When SnPbSSe in R3m is calculated with WC, the formation energy is -0.33 eV/atom.
When MoNbTaSi6 in P222_1 (P2221 configuration, 100% heteroatomic pairs) is calculated with PBE (remark: doubtful: it includes the strain energy of another functional's geometry), the formation energy is -0.49 eV/atom.